{"formula": "InGa2P3", "sg": "I-4m2", "xc": "MACE-MPA-0 (machine-learned potential)", "mean atomic volume [Å³/atom]": 22.8}
{"formula": "MnTaN2", "sg": "P-6m2", "xc": "DFT (PBE)", "remark": "not the ground state", "calculated band-gap energy [eV]": 0.00}